Simulation summary

## cubic Rh2LiAs (Fm-3m)
PBEsol results
average DOS within approximately ±0.2 eV of the Fermi level: 0.547 states/eV per atom
mean carrier speed at the Fermi energy: 2.906 10⁵ m/s

## tetragonal Ga2Nb3 (P4/mbm), (100)-oriented surface, t_film = 6.9 Å
PBEsol results
average DOS within approximately ±0.2 eV of the Fermi level: 0.910 states/eV per atom

## CrMnTe2 (P-3m1)
PBE results
average DOS within approximately ±0.2 eV of the Fermi level: 0.618 states/eV per atom
mean carrier speed at the Fermi energy: 3.618 10⁵ m/s
spin polarization near EF: 10.68 %
maximum local spin moment: 3.819 Bohr magnetons

## cubic ZrN, (110)-oriented surface, t_film = 9.7 Å
r2SCAN results
average DOS within approximately ±0.2 eV of the Fermi level: 0.363 states/eV per atom

## orthorhombic Ta3CN2 (Ama2), (010)-oriented surface, t_film = 9.1 Å
PBE results
average DOS within approximately ±0.2 eV of the Fermi level: 0.482 states/eV per atom

## Bi2Au, film with its surfaces parallel to the (111) planes, about 8 Å thick, with antimony in place of the outermost bismuth
PBE results
average DOS within approximately ±0.2 eV of the Fermi level: 0.527 states/eV per atom

## orthorhombic Fe2Sr3O5 (Immm), (010)-oriented surface, t_film = 5.7 Å
r2SCAN results
average DOS within approximately ±0.2 eV of the Fermi level: 0.129 states/eV per atom
spin polarization near EF: -74.44 %
maximum local spin moment: 3.147 Bohr magnetons

## rhombohedral SnInAu (R-3m), (0001)-oriented surface, t_film = 22.9 Å
PBE+D3(BJ) results
average DOS within approximately ±0.2 eV of the Fermi level: 0.391 states/eV per atom

## Hf3S5Te (Cm), sheet, 1 layer
PBE+D3(BJ) results
remark: doubtful
average DOS within approximately ±0.2 eV of the Fermi level: 0.112 states/eV per atom

## orthorhombic W3GeSi5 (Fmm2), (010)-oriented surface, t_film = 13.8 Å
LDA results
average DOS within approximately ±0.2 eV of the Fermi level: 0.499 states/eV per atom

## orthorhombic Cu3AgPt2 (Amm2), (010)-oriented surface, t_film = 5.5 Å
r2SCAN results
remark: doubtful
average DOS within approximately ±0.2 eV of the Fermi level: 0.525 states/eV per atom

## Zr, film with its surfaces parallel to the (0001) planes, about 8 Å thick, with niobium in place of the outermost zirconium
PBE results
average DOS within approximately ±0.2 eV of the Fermi level: 1.543 states/eV per atom